Computed values

r²SCAN with semicore states run on amorphous InGaZnO4, O atom (bonded to 2 Ga and 2 Zn at 1.83 to 2.38 Å), defect-free, quenched sample 6 (remark: such values missed their lab check; a learned potential made the glass) finished: ¹⁷O QCC (C_Q) = -4.27 MHz